Within HSE06, Na3NbO4 (Pmn21) is found to have a calculated band gap of 5.70 eV.
Within r2SCAN, TiCu4Zn (F-43m, No. 216) is found to have a calculated band gap of 0.00 eV.
PtSeCl (C2/m, No. 12) was studied in HSE06, where its calculated band gap equals 2.44 eV.
AgAuS (Cmme, No. 67) was studied in HSE06, where its calculated band gap equals 2.64 eV.
Within G0W0 with spin-orbit coupling, Rb2TeSe4 (Cmcm) is found to have a calculated band gap of 1.80 eV.
tetragonal Mg2TiO4 was studied in r2SCANh, where its calculated band gap equals 4.94 eV.
Mg2AlSi2N5 (Cc) (no spin) was studied in r2SCAN, where its calculated band gap equals 4.76 eV.
TlAl(SO4)2 (P-3m1, No. 164) was studied in HSE06, where its calculated band gap equals 6.50 eV.
LuZnGaO4 (R3m, No. 160) was studied in HSE06, where its calculated band gap equals 4.07 eV.
Within HSE06, Y2SiBr2 (R-3m, No. 166) is found to have a calculated band gap of 0.42 eV.
Within an optimally tuned hybrid, C2O2N2S2 (C2/c, No. 15) is found to have a calculated band gap of 3.19 eV.
Within HSE06, NbOCl2 (C2, No. 5) is found to have a calculated band gap of 1.90 eV.
When CaO (rocksalt, Fm-3m) is measured, the band gap is 6.9 eV. CaO (I4/mcm, No. 140) was studied in r2SCAN, where its calculated band gap equals 2.62 eV.
HfMoO4(TeO3) (P2_1/m, No. 11) was studied in HSE06, where its calculated band gap equals 4.99 eV.
Within DD-r2SCANH with spin-orbit coupling, PdCl2 (C2/m, No. 12) is found to have a calculated band gap of 2.91 eV.
Within HSE06, BiAuS2 (P3_121, No. 152) is found to have a calculated band gap of 1.28 eV.